Computed values

BaMg<sub>11</sub> (411) surface [No. 141] by r2SCAN meta-GGA => surface energy 0.79 J/m2